Computed values

C₁₂H₁₄Cl₂ in P2₁/c, no. 14
functional: r2SCAN+rVV10 shifted to the HSE06 gap
onset of direct absorption at 1 per μm: 3.06 eV
theoretical onset above band gap: 0.14 eV
onset of direct absorption at 10 per μm: 3.14 eV
direct absorption at 589 nm: 0.00 per μm
efficiency of an ideal solar cell 0.5 μm thick by direct absorption: 3.7 %

Al2 Nb1 Sc1 in P4/mmm, no. 123
functional: r2SCAN
quadrupole coupling size (Nb): 35.2 MHz
highest NQR line (Nb): 5.87 MHz
field gradient Vzz (Al): -2.43 ×10²¹ V/m²
field gradient's asymmetry (Al): 0.14
quadrupole coupling size (Al): 8.60 MHz
highest NQR line (Al): 2.57 MHz

Ag1 Cu1 La2 Si2 in P-6m2, no. 187
functional: r2SCAN
remark: metallic, and in good metals electrons carry most of the heat
electronic thermal conductivity by Wiedemann Franz at 300 K (PBEsol): 16 W/(m K)
bulk over shear modulus: 1.86
longitudinal sound speed: 4.80 km/s
transverse sound speed: 2.68 km/s
mean sound speed: 2.99 km/s
Debye temperature: 314 K
minimum lattice thermal conductivity: 0.71 W/(m K)

Ag1 Cl6 Tl1 Zr1 in P-31c, no. 163
functional: r2SCAN+rVV10 shifted to the HSE06 gap
onset of direct absorption at 1 per μm: 3.58 eV
theoretical onset above band gap: 0.17 eV
onset of direct absorption at 10 per μm: 3.70 eV
direct absorption at 589 nm: 0.00 per μm
efficiency of an ideal solar cell 0.5 μm thick by direct absorption: 0.9 %

As4 Cd2 Si1 Sn1 in I-4, no. 82
functional: r2SCAN+rVV10
bulk over shear modulus: 2.18
longitudinal sound speed: 4.36 km/s
transverse sound speed: 2.32 km/s
mean sound speed: 2.60 km/s
Debye temperature: 262 K
minimum lattice thermal conductivity: 0.57 W/(m K)

Al6 Co1 Ru5 in Immm, no. 71
functional: r2SCAN
elastic constant (C44): 133 GPa
elastic constant (C55): 90.1 GPa
elastic constant (C66): 131 GPa

Ac1 Ce1 O8 Pa2 in I-4m2, no. 119
functional: r2SCAN
electrons per atom (filled shells, Ce 5d): 1.1
band centre from the valence band top (filled shells, Ce 5d): -5.51 eV
electrons per atom (filled shells, Ce 4f): 1.1
band centre from the valence band top (filled shells, Ce 4f): -0.86 eV
electrons per atom (filled shells, Ac 6d): 1.1
band centre from the valence band top (filled shells, Ac 6d): -5.47 eV

CaAu3 in P63/mmc
functional: r2SCAN
interband ε2 (3 eV): 5.8
interband ε2 (5 eV): 4.7

Nb1 Ti1 V4 in F-43m, no. 216
functional: r2SCAN
magnetisation: 0.20 T
spin polarisation at Fermi level: -30 %

C₁₁H₈N₄ in P2₁/m, no. 11
functional: r2SCAN+rVV10 shifted to the HSE06 gap
refractive index at long wavelengths: 2.19
electronic permittivity: 4.82
birefringence at long wavelengths: 1.387
onset of direct absorption at 1 per μm: 2.13 eV
theoretical onset above band gap: 0.36 eV
onset of direct absorption at 10 per μm: 2.31 eV

B1 Ba2 I1 O3 in P-3m1, no. 164
functional: r2SCAN shifted to the HSE06 gap
refractive index at 589 nm (across c): 1.84
refractive index at 589 nm (along c): 1.81

B2 Ca1 Co2 in Fddd, no. 70
functional: r2SCAN
nearest neighbours (Co–B): 1.96 Å
nearest neighbours (Ca–B): 2.81 Å